{"compound": "CsLaSi4", "space_group": "Pmmm", "method": "GGA-PBEsol", "volume [Å3/atom]": 27}
{"compound": "IrAgCu₂", "space_group": "P2/m, no. 10", "method": "GGA-PBE", "volume [Å3/atom]": 14}
{"compound": "HfSiC₂", "space_group": "P6₃mc, no. 186", "method": "GGA-PBEsol", "volume [Å3/atom]": 13}
{"compound": "NiCuAl₂", "space_group": "P2/m, no. 10", "method": "MACE-MPA-0 (machine-learned potential)", "volume [Å3/atom]": 13}